DFT results

Q: What does ωB97X-D3(BJ) give for gaseous NbH2Cp2I?
A: The magnitude of the dipole moment is 6.69 D.

Task: estimate the ωB97X-D3(BJ) result for gaseous MoO2(NHSiH2NHSiH2OC(CH3)(CHC(O)(CH3)))(acac) (acac: acetylacetonate).
Answer: magnitude of the dipole moment 7.19 D

Task: estimate the ωB97X-D3(BJ) result for gaseous Ni(SiClF2)Cl.
Answer: magnitude of the dipole moment 3.05 D

Q: What does ωB97X-D3(BJ) give for gaseous Al(CH3)(OOH)Cl?
A: The magnitude of the dipole moment is 1.27 D.